DFT results

Formula & Space group & System & Method & Result \\
\hline
YHf$_{2}$Zr & No. 187 & at 1 GPa & LAK & D(E) averaged from about 0.2 eV below to about 0.2 eV above E$_{F}$ 0.793 states/eV per atom; avg. Fermi velocity v$_{F}$ 3.137 10⁵ m/s \\
TaNb$_{2}$N$_{3}$ & No. 139 & - & LAK & D(E) averaged from about 0.2 eV below to about 0.2 eV above E$_{F}$ 0.418 states/eV per atom \\